DFT results

Crystal	Case	Method	Remark	CBM depth below vacuum [eV]
Ag1 F1 O1	(010) thin film, film thickness ~10 Å, plane indexed on the ordered lattice	vdW-DF-cx	doubtful: the cell's symmetry or starting geometry may have kept it from a lower structure	5.39